DFT results

Task: estimate the r2SCAN result for monoclinic Mg2 Rh1 Si2 (C2/m, No. 12).
Answer: elastic constant (C44) 30.8 GPa, elastic constant (C55) 65.9 GPa, elastic constant (C66) 48.5 GPa, elastic constant (C15) 5.2 GPa, elastic constant (C25) 15.6 GPa and elastic constant (C35) -0.9 GPa

Q: What does r2SCAN give for monoclinic La3 Mg7 Sn4 (C2/m, No. 12)?
A: The interband ε2 (3 eV) is 16 and the interband ε2 (5 eV) is 6.6.

Task: estimate the r2SCAN result for monoclinic As2 Co1 Pd1 Zr4 (Pm, No. 6).
Answer: volume 18.4 Å³ per atom

Q: What does r2SCAN give for rhombohedral Mg1 Sc4 Zn3 (R-3m, No. 166)?
A: The interband ε2 (0.5 eV) is 21, the interband ε2 (0.75 eV) is 7.5, the interband ε2 (1 eV) is 14, the interband ε2 (1.25 eV) is 21, the interband ε2 (1.5 eV) is 21 and the interband ε2 (2 eV) is 18.

Task: estimate the r2SCAN result for rhombohedral K2 Nb3 O12 Pu1 (R-3m, No. 166).
Answer: nearest neighbours (Nb–O) 1.95 Å, nearest neighbours (Pu–O) 1.99 Å and nearest neighbours (K–O) 3.05 Å

Q: What does HSE06 give for Cs3GdV2O8 (P-3m1)?
A: The calculated band gap is 4.88 eV.

Task: estimate the r2SCAN result for monoclinic Ag1 Ga2 Pd8 (C2/m, No. 12).
Answer: states at the Fermi level per eV per atom of its element (Pd 4d) 0.44, states at the Fermi level per eV per atom of its element (Ag 4d) 0.067, states at the Fermi level per eV per atom of its element (Ga 4s) 0.071 and states at the Fermi level per eV per atom of its element (Ga 4p) 0.30

Q: What does r²SCAN + spin-orbit coupling give for monoclinic C22H28N2O2S2 (C2, No. 5)?
A: The valence spin splitting is 0.00 meV and the conduction spin splitting is 0.00 meV.

Task: estimate the r2SCAN result for monoclinic Cr1 Cs1 P2 S7 (C2, No. 5).
Answer: hole mass (at 15° from the normal to the bc plane) 3.7 m_e, hole mass (at 15° from c) 6.2 m_e and hole mass (along b) 14 m_e

Task: estimate the r2SCAN result for orthorhombic F6 O1 Sn4 (P212121, No. 19).
Answer: hole mass (along a) 0.99 m_e, hole mass (along b) 2.9 m_e and hole mass (along c) 5.0 m_e

Q: What does r2SCAN give for Ca2MgF6 (P42/mnm)?
A: The calculated least direct gap is 7.64 eV.

Q: What does r2SCAN give for ZrIrP (P21/m)?
A: The plasma frequency is 2.21 eV, the rms Fermi velocity is 3.17 ×10⁵ m/s, the resistivity times mean free path is 34.3 ×10⁻¹⁶ Ω m², the lowest plasma frequency is 1.51 eV, the highest plasma frequency is 2.92 eV and the resistivity times mean free path along best axis is 21.1 ×10⁻¹⁶ Ω m².